Crystal, Space group, Functional, Lattice vibrational free energy at 50 K [meV atom⁻¹], Lattice vibrational free energy at 100 K [meV atom⁻¹], Lattice vibrational free energy at 200 K [meV atom⁻¹], Lattice vibrational free energy at 298 K [meV atom⁻¹], Lattice vibrational free energy at 600 K [meV atom⁻¹], Lattice vibrational free energy at 1000 K [meV atom⁻¹]
Ba3TeSe2, P-3m1, r2SCAN+rVV10, 16, 8, -23, -66, -242, -535
beta-Hg3K2Ge2S8, -, r2SCAN+rVV10, 32, 27, 4, -29, -172, -421
V2Co21B6, Fm-3m, r²SCAN, 54, 53, 43, 24, -71, -254
LaCsS2, R-3m, r2SCAN+rVV10, 25, 19, -5, -41, -194, -456